DFT results

## MoP (#187), gold dopant on a phosphorus site, element-rich limits at μi = μi(pure element) or where a vacancy formation energy reaches zero, other compounds neglected
PBEsol on r2SCAN geometries results
remark: not checked against measurements
Au impurity formation energy in the Mo-rich limit, referenced to bulk Au: 2.05 eV
Au impurity formation energy in the P-rich limit, referenced to bulk Au: 3.57 eV